First-principles data

- Na₆CaLaTe₂ [P4/nmm, No. 129]: r²SCAN reflectance difference between polarizations at 800 nm 8 points
- MgPt₂Al₄ [R-3m, No. 166], wavelength: 800, thickness: 10: GGA-PBEsol reflectance difference between polarizations at 800 nm 1 points
- Na5Li2Te2 [P4/nmm]: r²SCAN reflectance difference between polarizations at 800 nm 14 points